First-principles data

DFT (r2SCAN) run on Ba2Co2Ge2C in P-1 finished: electronic DOS at the Fermi energy = 0.46 per eV per atom